First-principles data

Compound; Space group; Method; Result
InGaPBi; P3m1; WC; "polycrystalline shear modulus in the Voigt-Reuss-Hill approximation 23.60 GPa; Hill-averaged Young's modulus 61.42 GPa; c11 86.22 GPa; c12 40.28 GPa; c13 25.96 GPa; c33 106.5 GPa"
TaNiCo4; F-43m; MACE-MPA-0 (machine-learned potential); "polycrystalline shear modulus in the Voigt-Reuss-Hill approximation 93.69 GPa; Hill-averaged Young's modulus 250.2 GPa; c11 370.1 GPa; c12 194.4 GPa; c44 97.81 GPa; maximum zone-centre vibrational frequency of the computational cell 355.7 cm^-1"
RbMgSbBr6; P312; PET-OMat-S (machine-learned potential); "polycrystalline shear modulus in the Voigt-Reuss-Hill approximation 4.70 GPa; Hill-averaged Young's modulus 12.44 GPa; c11 24.77 GPa; c12 13.06 GPa; c13 7.75 GPa; c33 11.04 GPa"
Mg3Zn4S5Se2; R3m; SevenNet-0+D3(BJ) (machine-learned potential); "polycrystalline shear modulus in the Voigt-Reuss-Hill approximation 22.29 GPa; Hill-averaged Young's modulus 59.93 GPa; c11 95.97 GPa; c12 52.07 GPa; c13 42.31 GPa; c33 111.6 GPa"